HSE06 hybrid DFT run on InMgZn, (11-20) slab, about 9 Å thick, with Sn for the outermost In finished: theoretical bandgap energy = 0.00 eV
HSE06 hybrid DFT run on AgCu3In (001) surface (P-1), 18.2 Å film finished: theoretical bandgap energy = 0.00 eV